Calculated properties

Crystal; System; Theory; Remark; Energy change from the bare film (per pair of charges put on the faces, taking up H2O, negative if favorable) [eV]
a free-standing (011) film of 8 cation layers cut from polar orthorhombic (Pca21) Hf0.5Zr0.5O2; polar axis c, Hf and Zr in alternate planes, at +1.5% biaxial strain, with 1 × (OH⁻ added on the positive face and H⁺ added on the negative face) per 39 Å² cell; one-shot HSE06 on r²SCAN+rVV10 orbitals and geometries; "not checked against measurements; rough, as the bare film leaves this phase"; -0.705
Pca2_1 HfO2 (001) slab in vacuum (6 cation layers); polar c direction, ε_∥ = +3% (biaxial), each 28 Å² cell carrying 1 extra OH⁻ on its positive surface and 1 extra H⁺ on its negative surface; r²SCAN on r²SCAN+rVV10 geometries; "not checked against measurements; rough, as the bare film leaves this phase"; -0.612
Pca2_1 ZrO2 (011) slab in vacuum (12 cation layers); spontaneous polarization along c, positive termination takes up 1 OH⁻ and negative termination 1 H⁺, both per 38 Å²; r²SCAN on r²SCAN+rVV10 geometries; "not checked against measurements; rough, as the bare film leaves this phase"; -1.166